First-principles data

RPBE + harmonic transition-state theory on rescaled rev-vdW-DF2 geometries and vibrations gives near-surface S diffusion into the Si-terminated (112) slab of tetragonal MoSi₂ (1.2 S/nm², most stable surface site → most stable subsurface site within the top 2.15 Å) (remark: not checked against measurements; rough, as the saddle is mainly a motion of other atoms; the saddle leads to a state with a displaced host atom) a rate constant at 200 °C expressed as log₁₀(k/s⁻¹) of -44.7, a rate constant at 300 °C expressed as log₁₀(k/s⁻¹) of -34.7 and a rate constant at 400 °C expressed as log₁₀(k/s⁻¹) of -27.7.
DFT (r2SCAN) predicts that an oxygen divacancy (VO–VO) in low quartz (silica) (charge state +2) (remark: the vacancy's electrons may be shared out unevenly) has a Bader charge of one O atom 2.4 Å from the defect center of -1.60 e, a Bader charge of one Si atom 2.5 Å from the defect center of 3.21 e, a Bader charge of one O atom 2.6 Å from the defect center of -1.61 e, a Bader charge of one O atom 2.7 Å from the defect center of -1.60 e, a Bader charge of one O atom 2.8 Å from the defect center of -1.58 e and a Bader charge of one Si atom 2.9 Å from the defect center of 1.81 e.